Formula & Symmetry & Case & Method & Remark & Result \\
\hline
WMoS3Se & Cm & two-dimensional structure, layer number N = 1 & PBE+D3(BJ) & - & hole mass (harmonic mean over directions) 0.529 m_e \\
Co3NiSi8 & Pm-3m & substitutional Ag impurity at the Ni site (Ag(Ni)), 1 of 4 replaced & LDA & doubtful: it includes the strain energy of another functional's geometry & substitution energy 2.89 eV \\
ordered In0.8Ga0.2Bi & I-4m2 & (1 0 0) surface, 9.6 Å thick layer & GGA-PBE & doubtful: the gap is so narrow that the bands may be crossed or inverted & theoretical smallest direct gap 0.073 eV \\
GeSi2N4 & R3m & neutral vacancy on the N sublattice (V(N)) (site 1 of 4), supercell of 28 atoms & LDA & - & mean outward shift of the defect site's first shell of neighbours -0.025 Å; largest shift of a host atom 0.189 Å \\
HfC & P6_3/mmc & neutral Cu in an interstitial position (Cu(i)), supercell of 32 atoms & GGA-PBE & - & largest shift of a host atom 0.083 Å \\
ordered Mg0.75Zn0.25O & R-3m & (11-20) surface, 6.0 Å thick layer & vdW-DF-C09 & doubtful: it includes the strain energy of another functional's geometry & surface energy 2.49 J/m² \\
Hg2ZnSeTe2 & Imm2 & - & LDA & - & formation energy -0.17 eV per atom \\
In2Ga4PSb4As & Pm & - & GGA-PBE & - & density 5.211 g/cm³; mean distance to the nearest neighbour 2.585 Å; lattice constant a 7.569 Å; lattice constant b 4.359 Å; lattice constant c 10.64 Å; β of the conventional cell 90.16 ° \\